Simulation summary

defect chalcopyrite CdAl2Te4
functional: HSE06+D3
magnetic moment per atom: 0.00 μB/atom

orthorhombic HfP4O12 (space group #60)
functional: r2SCAN
shear modulus: 18 GPa
Young's modulus E: 36 GPa

MgFe2O4 (space group Fd-3m)
functional: r2SCAN
magnetic moment per atom: 0.00 μB/atom
lab value: saturation moment per atom 0.157 μB (spinel, extrapolated to 0 K)

ZnAl2Te4 (space group I-4)
functional: r2SCAN
density: 4.81 g/cm^3
energy above the lowest-energy combination of other phases: -15 meV/atom
cohesive energy: 3.11 eV atom⁻¹
lab value: density 4.95 g/cm³ (defect chalcopyrite, structure assignment uncertain)

Y5Hf3N8 (space group R-3m)
functional: r2SCAN+rVV10
shear modulus: 158 GPa
Young's modulus E: 381 GPa

orthorhombic Na2MnSe2 (space group #72)
functional: HSE06
calculated energy gap: 2.93 eV

cubic Tb2PtZn (space group #225), (211) facet
functional: r2SCAN
specific surface energy: 1.17 J m⁻²

CoSi15N32 (space group R-3), (12-32) surface
functional: r2SCAN
remark: may be polar
specific surface energy: 3.11 J m⁻²

tetragonal ordered CdTe0.2Se0.8 (space group #82)
functional: r2SCAN+rVV10
hydrogenic donor binding energy: 12.5 meV
donor Bohr radius: 56.8 Å
static relative permittivity ε_r screening a point charge: 10.1

rhombohedral Zr12Nb4C15F (space group #160), spin-unpolarized
functional: r2SCAN
E_f: -1.01 eV atom⁻¹

Hf3CSb (space group Cmcm), (150) surface
functional: r2SCAN
specific surface energy: 1.64 J m⁻²

monoclinic TiNb5C5 (space group #8)
functional: PBEsol
density: 7.34 g/cm^3
energy above the lowest-energy combination of other phases: -24 meV/atom
density of states at the Fermi level: 0.30 per eV per atom

tetragonal ordered ZnSe0.5S0.5 (space group #115), (110) facet
functional: r2SCAN
specific surface energy: 0.66 J m⁻²

rhombohedral ZnAlSbTe (space group #160), neutral tellurium vacancy (V_Te)
functional: r2SCAN+rVV10
change in net magnetic moment per vacancy: 0.00 μB

monoclinic Hf2NbC2 (space group #15)
functional: r2SCAN
density: 10.94 g/cm^3
energy above the lowest-energy combination of other phases: 79 meV/atom
cohesive energy: 7.68 eV atom⁻¹
density of states at the Fermi level: 0.36 per eV per atom

La (space group P-3m1), no spin
functional: r2SCAN
E_f: 0.04 eV atom⁻¹

cubic ScZr3N4 (space group #221)
functional: r2SCAN
E_f: -2.02 eV atom⁻¹

hexagonal SrCuSb (space group #194)
functional: r2SCAN
adsorption energy E_ads of H at the r2SCAN level: -0.967 eV

BiZrO4 (space group P-1), (01-1) surface
functional: r2SCAN+rVV10
remark: about 0.4 eV less on a face of like energy
electron affinity χ from a semilocal functional: 4.82 eV
ionization potential (semilocal DFT): 6.15 eV

Hf5Ag3N (space group P63/mcm), (10-10) surface
functional: r2SCAN
specific surface energy: 1.82 J m⁻²

Ag16Ga7SbB8S32 (space group I-4), (100) surface
functional: r2SCAN
remark: perhaps lowered by a distortion
specific surface energy: 0.59 J m⁻²

monoclinic Pb2SiO6 (space group #15)
functional: r2SCAN
shear modulus: 17 GPa
Young's modulus E: 46 GPa

Ti4O5 (space group I4/m), (130) surface
functional: r2SCAN
work function φ: 2.15 eV

In3Al5O12 (space group Ia-3d)
functional: HSE06+D3
magnetic moment per atom: 0.00 μB/atom

monoclinic KBiP2S6 (space group #4)
functional: r2SCAN
E_f: -0.63 eV atom⁻¹

tetragonal Pr2VO4(AsO4) (space group #119)
functional: HSE06 with spin-orbit coupling where it matters, over all directions
remark: without spin-orbit coupling
m_e*: 1.86 m_0

monoclinic ZnMoO4, (010) facet
functional: r2SCAN+U+rVV10
specific surface energy: 0.62 J m⁻²

tetragonal CaRu4B4 (space group #86)
functional: r2SCAN
E_f: -0.41 eV atom⁻¹

monoclinic ordered Sc2Se0.5S2.5 (space group #12), element: S
functional: r2SCAN, initial state alone
site-averaged S 2p3/2 BE (initial-state approximation): 159.60 eV
largest initial-state S 2p3/2 core-level shift between any two sites: 0.99 eV

orthorhombic Rb2Hg3Se4 (space group #72), neutral selenium vacancy (V_Se), Se-rich conditions
functional: r2SCAN+rVV10
energy of formation: 1.30 eV

tetragonal ordered Hg0.5Cd0.5Se (space group #115), interstitial copper atom (Cu_i)
functional: the study of a defect (r2SCAN+rVV10, against HSE06's band edges)
E_form (mid-gap Fermi level, growth conditions favoring the defect): 0.28 eV
formation energy of the interstitial with the Fermi level at midgap, referenced to the pure element: 0.28 eV

rhombohedral LuScO2 (space group #166), (11-23) facet
functional: r2SCAN+rVV10
work function φ: 3.08 eV